First-principles data

K2Ca2SbBi (P4mm)
functional: PBEsol
V/N: 38.8 Å3/atom